{"formula": "SrRhZnSi₂", "sg": "I4̄m2, #119", "xc": "r²SCAN", "real relative permittivity (n² − k²) at 633 nm": -0.45, "imaginary part of the dielectric constant at a wavelength of 633 nm": 6.2}
{"formula": "C₁₀H₁₂F₆O₆", "sg": "P2₁/c, #14", "xc": "r2SCAN+rVV10", "shortest H–O distance [Å]": 0.98, "shortest C–H distance [Å]": 1.09, "shortest C–O distance [Å]": 1.21, "shortest C–F distance [Å]": 1.34}